DFT results

Within PET-OMat-S (machine-learned potential), SnSb2S2Te2 (space group R-3m) is found to have a bulk modulus K of 50 GPa.